According to r²SCAN, the point defect Vac(Se) (q = 0) (site 7 of 7) in a sheet of Sn4SSe7 (36-atom cell, from the pure elements) (remark: doubtful: it includes the strain energy of another functional's geometry) has a defect formation enthalpy ΔHf of 1.72 eV.
At the optB88-vdW level, the point defect Vac(Ta) (q = 0) (site 3 of 3) in Ta3NbS8 in Pmm2, no. 25 (24-atom cell, from the pure elements) (remark: doubtful: it includes the strain energy of another functional's geometry) shows a defect formation enthalpy ΔHf of 5.09 eV.
At the PET-OMat-S+D3(BJ) (machine-learned potential) level, the point defect Se(S) (q = 0) in HfZrSSe3 in P3m1, no. 156 (under +0.75% of biaxial strain in the (0001) plane, 24-atom cell, from the pure elements) shows a defect formation enthalpy ΔHf of 0.49 eV.
According to vdW-DF-C09, the point defect Vac(Te) (q = 0) in NaSbTe2 in R-3m, no. 166 (28-atom cell, from the pure elements) (remark: doubtful: it includes the strain energy of another functional's geometry) has a defect formation enthalpy ΔHf of 1.97 eV.
At the PET-OMAD-S (machine-learned potential) level, the point defect Vac(Hf) (q = 0) in HfTi2N3 in I4/mmm, no. 139 (30-atom cell, from the pure elements) shows a defect formation enthalpy ΔHf of 3.40 eV.
According to PBE+D3, the point defect Zn(Ge) (q = 0) in Zn2SnGeO6 in R3, no. 146 (40-atom cell, from the pure elements) (remark: doubtful: it includes the strain energy of another functional's geometry) has a defect formation enthalpy ΔHf of 3.72 eV.
At the r²SCAN level, the point defect Vac(Nb) (q = 0) (next to 1 C and 5 N) in Nb5CN4 in I4/m, no. 87 (30-atom cell, from the pure elements) (remark: doubtful: it includes the strain energy of another functional's geometry) shows a defect formation enthalpy ΔHf of 0.59 eV.
According to BLYP, the point defect Mg(Zn) (q = 0) (site 5 of 5) in MgZn5O6 in Cm, no. 8 (24-atom cell, from the pure elements) (remark: doubtful: it includes the strain energy of another functional's geometry) has a defect formation enthalpy ΔHf of -2.62 eV.
According to SevenNet-0 (machine-learned potential), the point defect Vac(Se) (q = 0) in GeSe2 in P-3m1, no. 164 (27-atom cell, Se-rich) (remark: doubtful: it includes the strain energy of another functional's geometry) has a defect formation enthalpy ΔHf of 0.21 eV.
According to r²SCAN, the point defect O(i) (q = 0) in Ta6CN2 in P312, no. 149 (27-atom cell, from the pure elements) has a defect formation enthalpy ΔHf of -1.65 eV.
At the PBE+D3(BJ) level, the point defect Vac(Mo) (q = 0) (next to 3 S and 3 Se) in WMoS2Se2 in P3m1, no. 156 (36-atom cell, from the pure elements) shows a defect formation enthalpy ΔHf of 5.75 eV.
At the GGA-PBEsol level, the point defect Vac(Al) (q = 0) in InGa3Al2P6 in P-4m2, no. 115 (24-atom cell, from the pure elements) shows a defect formation enthalpy ΔHf of 4.81 eV.